Computed values

r²SCAN predicts that the (001) surface of Sc2CoSi2 [C2/m] (ending in Sc over Si) has a WF of 3.50 eV.
r²SCAN predicts that the (100) surface of Fe3CoB4 [Pm] (ending in FeB over FeB and FeB) has a WF of 4.65 eV.
r²SCAN gives the (001) facet of Mo3V4W [Pmmm] (VMo-terminated, with VMo and VW beneath) a WF of 4.65 eV.
r2SCAN+rVV10 predicts that the (01-12) facet of Sn5Te6 [R-3m] (terminated by half a plane of Sn, with Sn, Te, Te, Te, Sn, Sn and Te beneath) has a WF of 4.51 eV.